vapor-phase conversion of SnCl2 and SiH(CH3)3 into SnHCl and SiCl(CH3)3 by exchange of ligands by ωB97X-D3(BJ) → reacting Sn-Cl bond length in reactant 1 2.35 Å, Mayer bond order of the first reactant's reacting tin–chlorine bond 1.01, Hirshfeld charge of Sn in the first reactant 0.49 e, d(Si–H) of the reacting bond in the second reactant 1.49 Å, Si-H Mayer BO (reacting bond, reactant 2) 0.94, Hirshfeld charge of the silicon atom in the second reactant 0.36 e
gas-phase ligand-exchange TS for SnCl2 + BBr3 → SnBrCl + BBr2Cl, singlet channel, step 2 out of 2 by ωB97X-D3(BJ) → d(Sn–Cl) for the bond broken by the reaction 2.88 Å, Mayer bond order of the Sn–Cl bond broken in the reaction 0.27, d(B–Br) for the bond broken by the reaction 2.69 Å, Mayer bond order of the B–Br bond broken in the reaction 0.31, Sn–Br distance (bond formed in the reaction) 2.58 Å, Mayer bond order of the new Sn–Br bond made by the reaction 0.80
gas-phase protonolysis TS for SnCl4 + CH3SH → Sn(CH3S)Cl3 + HCl, S = 0 pathway by ωB97X-D3(BJ) → breaking Sn–Cl bond length 2.71 Å, MBO of the breaking Sn–Cl bond 0.49, breaking H–S bond length 1.60 Å, MBO of the breaking H–S bond 0.49, forming Sn–S bond length 2.45 Å, Mayer's bond order for the nascent tin-sulfur bond 0.79
vapor-phase conversion of SnCl2 and Al(C2H5)3 into Sn(C2H5)Cl and Al(C2H5)2Cl by exchange of ligands by ωB97X-D3(BJ) → reacting Sn-Cl bond length in reactant 1 2.35 Å, Mayer bond order of the first reactant's reacting tin–chlorine bond 1.01, Hirshfeld charge of Sn in the first reactant 0.49 e, d(Al–C) of the reacting bond in the second reactant 1.96 Å, Al-C Mayer BO (reacting bond, reactant 2) 1.03, Hirshfeld charge of the aluminum atom in the second reactant 0.57 e
protonolysis reaction Sn(NH2)2Cl2(g) + NH3(g) → Sn(NH2)3Cl(g) + HCl(g) by ωB97X-D3(BJ) → reacting Sn-Cl bond length in reactant 1 2.31 Å, Mayer bond order of the first reactant's reacting tin–chlorine bond 0.98, Hirshfeld charge of Sn in the first reactant 0.63 e, d(H–N) of the reacting bond in the second reactant 1.01 Å, H-N Mayer BO (reacting bond, reactant 2) 1.00
gas-phase protonolysis TS for SnCl2I2 + HI → SnClI3 + HCl, S = 0 pathway by ωB97X-D3(BJ) → breaking Sn–Cl bond length 2.51 Å, MBO of the breaking Sn–Cl bond 0.64, breaking H–I bond length 1.90 Å, MBO of the breaking H–I bond 0.47, forming Sn–I bond length 2.95 Å, Mayer's bond order for the nascent tin-iodine bond 0.61